Simulation summary

[DFT (r2SCAN)] Sn3Pd4CaBa2 (#115): N(EF) with SOC = 0.62 per eV per atom